amorphous InGaZnO4 of low density (5.24 g/cm³), Ga atom (with a share of the trapped electrons; neighbours O at 1.86, 1.87 and 1.92 Å; nearest metal Ga at 2.44 Å; 1.45 Å from the defect) at an O vacancy (charge 0; the missing O was bonded to 2 Ga and 1 Zn; nearest metals Ga at 1.5 Å, Ga at 1.6 Å, Zn at 1.9 Å, Zn at 3.1 Å and Ga at 3.7 Å) by HSE06 on r2SCAN geometries (remark: such values missed their lab check; a learned potential made the glass) → ⁷¹Ga quadrupole coupling constant (C_Q) 18.5 MHz, asymmetry parameter of the nuclear quadrupole interaction 0.71
a-InGaZnO (In:Ga:Zn = 10:1:1), Ga atom (bonded to 5 O; 3.23 Å from the defect) at interstitial H (charge -1; as H on metal; nearest metals In at 1.8 Å, In at 2.0 Å, Ga at 3.2 Å, In at 3.3 Å and Zn at 3.5 Å) by HSE06 on r2SCAN geometries (remark: such values missed their lab check; a learned potential made the glass; usually not the lowest form at this charge) → ⁷¹Ga quadrupole coupling constant (C_Q) -21.6 MHz
Ga2O3 in the amorphous phase, Ga atom (bonded to 4 O; 2.77 Å from the defect) at interstitial H (charge +1; as a hydroxyl; nearest metals Ga at 2.3 Å, Ga at 2.3 Å, Ga at 2.8 Å, Ga at 2.8 Å and Ga at 3.2 Å) by DFT (r2SCAN) (remark: such values missed their lab check; a learned potential made the glass) → ⁷¹Ga quadrupole coupling constant (C_Q) 13.6 MHz, asymmetry parameter of the nuclear quadrupole interaction 0.82
a-InGaZnO (In:Ga:Zn = 1:3:2), Ga atom (bonded to 5 O; 2.62 Å from the defect) at an O vacancy holding two H (charge +2; as one H on metal and a hydroxyl; the missing O was bonded to 2 In, 1 Ga and 1 Zn; nearest metals Ga at 1.7 Å, In at 2.2 Å, Zn at 2.6 Å, In at 2.7 Å and Ga at 3.7 Å) by HSE06 on r2SCAN geometries (remark: such values missed their lab check; a learned potential made the glass) → ⁷¹Ga quadrupole coupling constant (C_Q) 16.7 MHz